Simulation summary

* 2H-MoTe2 (P63/mmc) with Sb on 2.08% of the Te sites (5.4×10²⁰ cm⁻³), bulk layered crystal, periodic array of neutral dopants, at the undoped r2SCAN+rVV10 lattice, no spin-orbit coupling: r²SCAN on r²SCAN+rVV10 geometries (remark: not checked against measurements; the sampled k-points may miss some valleys) E_V − E_F 0.094 eV, ε_c − ε_F 0.919 eV
* GaP (space group F-43m) doped with Mg to 1.5×10²¹ cm⁻³ (6.25% substitution of Ga), periodic dopants in charge state q = 0, undoped lattice parameters from r2SCAN, w/o SOC: TASK on r²SCAN geometries (remark: not checked against measurements) hole Fermi energy E_v − E_F of the undoped host at equal hole density in the rigid-band approximation 0.356 eV, D(E_F) for rigid bands of the pure host at matched hole density 6.9e+21 per eV per cm³
* GaSb (F-43m) with C on 1.56% of the Sb sites (2.7×10²⁰ cm⁻³), periodic array of neutral dopants, at the undoped r2SCAN+rVV10 lattice, no spin-orbit coupling: TASK on r²SCAN geometries (remark: not checked against measurements) hole Fermi energy E_v − E_F of the undoped host at equal hole density in the rigid-band approximation 0.175 eV, D(E_F) for rigid bands of the pure host at matched hole density 2.5e+21 per eV per cm³
* BAs (space group F-43m) doped with C to 1.1×10²¹ cm⁻³ (3.12% substitution of As), periodic dopants in charge state q = 0, undoped lattice parameters from r2SCAN, w/o SOC: HSE06 on r²SCAN geometries (remark: not checked against measurements) ε_v − ε_F for the undoped host with a jellium background at matched hole concentration 0.392 eV
* Si3Ge (P-4m2) with Zn on 6.25% of the Ge sites (7.5×10²⁰ cm⁻³), ordered alloy, periodic array of neutral dopants, at the undoped r2SCAN lattice, no spin-orbit coupling: LAK on r²SCAN geometries (remark: not checked against measurements) ε_v − ε_F for the undoped host with a jellium background at matched hole concentration 0.419 eV
* F-43m ZnTe containing 2.8×10²⁰ cm⁻³ of Li_Zn defects (1.56% of Zn sites), periodically arranged neutral impurities, cell dimensions from r2SCAN+rVV10 for the undoped crystal, no spin-orbit interaction: r²SCAN (remark: not checked against measurements) E_V − E_F 0.099 eV, ε_c − ε_F 1.965 eV
* P-doped 2H-WSe₂ (P63/mmc) with 2.08% of Se sites substituted (6.7×10²⁰ cm⁻³), bulk layered material, ordered neutral dopants, lattice constants fixed at pristine r2SCAN+rVV10 values, SOC neglected: TASK on r²SCAN+rVV10 geometries (remark: not checked against measurements; the sampled k-points may miss some valleys) E_V − E_F 0.292 eV, ε_c − ε_F 1.588 eV
* crystalline germanium (Fd-3m) doped to 1.4×10²¹ cm⁻³ with substitutional magnesium (3.12 atomic percent), regularly spaced neutral dopants, constrained to the pristine r2SCAN cell, no SO coupling, CBM assigned to the L point: LAK on r²SCAN geometries (remark: not checked against measurements) ε_v − ε_F for the undoped host with a jellium background at matched hole concentration 0.712 eV
* γ-InSe (R3m) with 2 at.% of the Se sublattice occupied by As (3.4×10^20 cm^-3), bulk van der Waals crystal, ordered neutral dopants on the site next to 3 In in the layer's lower half along z, lattice fixed at undoped-host r2SCAN+rVV10 values, 3m site, without spin-orbit coupling: r²SCAN on r²SCAN+rVV10 geometries (remark: not checked against measurements; another form is close in energy, and other methods may prefer it) hole Fermi energy E_v − E_F of the undoped host at equal hole density in the rigid-band approximation 0.239 eV, D(E_F) for rigid bands of the pure host at matched hole density 2.4e+21 per eV per cm³
* AlSb (F-43m) with C on 1.56% of the Sb sites (2.7×10²⁰ cm⁻³), periodic array of neutral dopants, at the undoped r2SCAN+rVV10 lattice, no spin-orbit coupling: r²SCAN (remark: not checked against measurements) ε_v − ε_F for the undoped host with a jellium background at matched hole concentration 0.110 eV
* crystalline InAlP₂ (P-4m2) with 6.8×10²⁰ cm⁻³ of Be impurities at 6.25% Al-site occupancy, ordered-alloy model without spin-orbit coupling, periodic arrangement of neutral dopant atoms, undoped bulk r2SCAN cell dimensions: LAK on r²SCAN geometries (remark: not checked against measurements) ε_v − ε_F for the undoped host with a jellium background at matched hole concentration 0.199 eV
* crystalline Si₃Ge (P-4m2) with 7.5×10²⁰ cm⁻³ of Tl impurities at 2.08% Si-site occupancy, ordered-alloy crystal, periodically repeated neutral dopant, C2v site next to 2 Si and 2 Ge, fixed undoped r2SCAN cell, no spin–orbit coupling: r²SCAN (remark: not checked against measurements; another form is close in energy, and other methods may prefer it) hole Fermi energy E_v − E_F of the undoped host at equal hole density in the rigid-band approximation 0.285 eV, D(E_F) for rigid bands of the pure host at matched hole density 4.4e+21 per eV per cm³
* ZnSe (space group F-43m) doped with Li to 1.4×10²¹ cm⁻³ (6.25% substitution of Zn), periodic dopants in charge state q = 0, undoped lattice parameters from r2SCAN, w/o SOC: TASK on r²SCAN geometries (remark: not checked against measurements) ε_v − ε_F for the undoped host with a jellium background at matched hole concentration 0.226 eV
* F-43m GaAs containing 6.9×10²⁰ cm⁻³ of Hg_Ga defects (3.12% of Ga sites), periodic dopants in charge state q = 0, undoped lattice parameters from r2SCAN, w/o SOC: LAK on r²SCAN geometries (remark: not checked against measurements) ε_v − ε_F for the undoped host with a jellium background at matched hole concentration 0.221 eV
* Ta-doped 2H-MoTe₂ (P63/mmc) with 2% of Mo sites substituted (2.6×10²⁰ cm⁻³), bulk layered material, ordered neutral dopants, lattice constants fixed at pristine r2SCAN+rVV10 values, SOC neglected: LAK on r²SCAN+rVV10 geometries (remark: not checked against measurements; the sampled k-points may miss some valleys) E_V − E_F 0.068 eV, ε_c − ε_F 0.992 eV
* F-43m ZnSe containing 3.4×10²⁰ cm⁻³ of N_Se defects (1.56% of Se sites), periodic dopants in charge state q = 0, undoped lattice parameters from r2SCAN, w/o SOC: LAK on r²SCAN geometries (remark: not checked against measurements) E_V − E_F 0.084 eV, ε_c − ε_F 2.315 eV